{"compound": "SrZrSe3", "space_group": "Pnma", "method": "HSE06+D3", "calculated minimum direct band gap [eV]": 0.61, "density ρ [g/cm³]": 5.65, "E_hull (compound itself excluded from the hull) [meV/atom]": -14}
{"compound": "BeZn2O3", "space_group": "Imm2", "method": "HSE", "lattice thermal conductivity κa at room temperature (Boltzmann transport, HSE06 hybrid functional) [W m-1 K-1]": 23.41, "b-axis lattice thermal conductivity at room temperature (HSE06, phonon BTE) [W m-1 K-1]": 23.14, "lattice thermal conductivity along the c axis at room temperature (BTE, HSE06) [W m-1 K-1]": 20.35, "κ-weighted median phonon MFP (HSE06, BTE, 300 K) [nm]": 75.1, "mean phonon thermal conductivity κph at room temperature for isotopically pure material (Boltzmann transport, HSE06) [W m-1 K-1]": 24.20, "Γ_4ph/Γ_total of heat-carrying modes (300 K, BTE, HSE06) [%]": 5.0}
{"compound": "Al3Th (30-31)", "space_group": "P63/mmc", "method": "r²SCAN", "vacuum work function [eV]": 3.68}
{"compound": "half-Heusler SnPdTi", "space_group": "F-43m", "method": "r²SCAN+rVV10", "lattice contribution to the thermal conductivity along a at room temperature (Boltzmann transport, r2SCAN functional) [W m-1 K-1]": 15.60, "κL along b at room temperature (r2SCAN, phonon BTE) [W m-1 K-1]": 15.60, "r2SCAN BTE lattice thermal conductivity along c at room temperature [W m-1 K-1]": 15.60, "phonon mean-free-path at a normalised accumulated thermal conductivity of 0.5 at room temperature (Peierls–Boltzmann equation, r²SCAN) [nm]": 102.0, "isotopically pure average lattice thermal conductivity at room temperature (r2SCAN, BTE) [W m-1 K-1]": 16.32, "four-phonon (4ph) share of scattering among the phonons responsible for heat transport at room temperature from the Peierls–Boltzmann equation in r2SCAN [%]": 4.6}
{"compound": "NbEuBa2O6", "space_group": "C2/m", "method": "r²SCAN", "magnetic moment per atom [μB per atom]": 0.60}
{"compound": "MgSb2Te4", "space_group": "R-3m", "method": "r²SCAN", "density ρ [g/cm³]": 5.72, "E_hull (compound itself excluded from the hull) [meV/atom]": 22, "cohesive energy per atom [eV/atom]": 2.64}
{"compound": "Cs2TeSe3", "space_group": "P21/c", "method": "r²SCAN+rVV10", "lattice contribution to the thermal conductivity along a at room temperature (Boltzmann transport, r2SCAN functional) [W m-1 K-1]": 0.28, "κL along b at room temperature (r2SCAN, phonon BTE) [W m-1 K-1]": 0.28, "r2SCAN BTE lattice thermal conductivity along c at room temperature [W m-1 K-1]": 0.26, "phonon mean-free-path at a normalised accumulated thermal conductivity of 0.5 at room temperature (Peierls–Boltzmann equation, r²SCAN) [nm]": 6.9, "isotopically pure average lattice thermal conductivity at room temperature (r2SCAN, BTE) [W m-1 K-1]": 0.27, "four-phonon (4ph) share of scattering among the phonons responsible for heat transport at room temperature from the Peierls–Boltzmann equation in r2SCAN [%]": 19.4}
{"compound": "InZnPd", "space_group": "Pnma", "method": "r²SCAN+rVV10", "calculated energy band gap [eV]": 0.00}
{"compound": "Hg3SeS2", "space_group": "Imm2", "method": "r²SCAN+rVV10", "bulk modulus B [GPa]": 58}
{"compound": "FeSrSbO5", "space_group": "C2/c", "method": "HSE", "calculated energy band gap [eV]": 4.00}
{"compound": "CuCdAuSiSe4", "space_group": "I-4", "system": "(001) surface", "method": "r²SCAN", "remark": "perhaps lowered by a distortion", "surface energy γ [J/m2]": 0.86}
{"compound": "CoCuCa2N2", "space_group": "Pmmm", "method": "Boltzmann equation in r²SCAN", "remark": "without scattering by spins", "ratio of maximum to minimum directional lattice thermal conductivity at room temperature from the Boltzmann transport equation with the r2SCAN functional": 4.70, "r2SCAN BTE phonon thermal conductivity κph in the direction of poorest heat conduction at room temperature [W m-1 K-1]": 6.22, "lattice thermal conductivity (κxx + κyy + κzz)/3 at room temperature (r2SCAN, BTE) [W m-1 K-1]": 18.43}
{"compound": "ZrAgF6", "space_group": "P-1", "method": "r²SCAN", "maximum local magnetic moment [Bohr magnetons]": 0.63, "Js [T]": 0.00, "E(lowest non-FM order) − E(FM) [meV per magnetic atom]": -4}
{"compound": "Be2Si2As3P", "space_group": "C2", "method": "PBEsol, with HSE06's band energies", "ambipolar electron-hole mobility [cm²/(V s)]": 605}
{"compound": "Ga3PdLa2", "space_group": "Pmc21", "system": "spin-orbit: if heavy", "method": "linear response in r²SCAN", "electron-phonon mass enhancement parameter λ at the r2SCAN level, after any spin-orbit coupling correction": 0.75}
{"compound": "SnMg2SiAs4", "space_group": "I-4", "method": "r²SCAN", "average volume per atom [Å³/atom]": 25.4}